Computed values

Calculations on rhombohedral RhPt2Sn4 [R-3m] with r²SCAN yield an enthalpy of formation of -0.49 eV per atom.
Calculations on BaCaAs2O7 [P-1] with r²SCAN yield an effective mass of electrons of 0.52 m0.
Calculations on MoMn2GaN [P4/mmm] with r²SCAN yield a Bader partial charge averaged over Mo sites of 0.59 e, a Bader partial charge averaged over Mn sites of 0.71 e, a Bader partial charge averaged over Ga sites of -0.36 e and a Bader partial charge averaged over N sites of -1.64 e.
With r²SCAN+rVV10, we obtain for rhombohedral AcPuSe2 [R-3m] a calculated band-gap energy of 0.00 eV.
Calculations on triclinic Ag2AlSbSe4 [P1] with r²SCAN+rVV10 yield a second-order elastic constant C45 of -0.5 GPa, a second-order elastic constant C46 of -0.5 GPa and a second-order elastic constant C56 of -0.2 GPa.
Calculations on tetragonal LaNi2Si2 [P4/nmm] with r²SCAN yield an absorption cross section per unit volume of a small sphere in water from 400 to 700 nm of 19 μm²/μm³ and an absorption cross section per unit volume of a small sphere in water from 700 to 1350 nm of 8.1 μm²/μm³.
Calculations on cubic K4AcNp3O12 [Im-3m] with r²SCAN yield a magnetic moment of 0.00 Bohr magnetons per atom.
Calculations on Ti2Ta2Pt [I4/mmm] with r²SCAN yield an enthalpy of formation of -0.45 eV per atom.